Computed values

Calculations on LiNb(PO4)2 in C2/m, monoclinic with HSE06 yield a calculated band gap of 4.40 eV.

With HSE06, we obtain for Rb3Ca2USe6 in C2/m a calculated band gap of 2.41 eV.

With r²SCAN+rVV10, we obtain for AlAs3S5Cl4 in P21/m, monoclinic a calculated band gap of 2.43 eV.

With r2SCAN, we obtain for ScMg8 in I4/mmm a calculated band gap of 0.00 eV.

Calculations on BaAg6Se4 in P-6m2, hexagonal with r2SCAN yield a calculated band gap of 0.00 eV.

Calculations on sinhalite (MgAlBO4) with GW (G0W0 from r²SCAN) yield a calculated band gap of 9.94 eV.

With HSE06, we obtain for Sr2PdInO6 in P21/c a calculated band gap of 0.27 eV.

With HSE06, we obtain for MgInGaTe4 in I-4, tetragonal a calculated band gap of 2.14 eV.

Calculations on Cd2SiAs4 in Pnma, orthorhombic with HSE06 yield a calculated band gap of 0.77 eV.

With HSE06, we obtain for Cs2Ba2(CO3)3 in I213, cubic a calculated band gap of 6.25 eV.

Calculations on C5H4ClN3O2 in Pnma, orthorhombic with HSE06 yield a calculated band gap of 3.39 eV.

Calculations on KVNiAs2 in I-4m2 with HSE06 yield a calculated band gap of 0.85 eV.

With HSE06, we obtain for Ag2TcCl6 in R-3, rhombohedral a calculated band gap of 2.62 eV.

With r2SCAN, we obtain for La8RuIr2Pd in P2/m, monoclinic a calculated band gap of 0.00 eV.

With HSE06, we obtain for Ca2SiO4 in C2/c, monoclinic a calculated band gap of 6.00 eV.

Calculations on Cd3In2S6 in R3 with HSE06 yield a calculated band gap of 2.28 eV.

Calculations on Li6PuO6 in R-3m, rhombohedral with HSE06 yield a calculated band gap of 2.90 eV.

Calculations on Sr2Ag2In in C2/c with r2SCAN yield a calculated band gap of 0.00 eV.

With HSE06, we obtain for RbPO3 in Cmcm, orthorhombic a calculated band gap of 6.36 eV.

Calculations on Ba2MnS3 in Cmcm, orthorhombic with HSE06 yield a calculated band gap of 2.63 eV.

With HSE06, we obtain for HfNbO4 in P21/c, monoclinic a calculated band gap of 1.24 eV.

With r2SCAN, we obtain for PdCu4Al2 in I4/mmm, tetragonal a calculated band gap of 0.00 eV.

With GW (G0W0 from HSE06), we obtain for Ag2HgSnTe2S2 in C2 a calculated band gap of 0.84 eV.

Calculations on AgZn2AlSe4 in I-42m, tetragonal with GW (G0W0 from r²SCAN) yield a calculated band gap of 2.50 eV.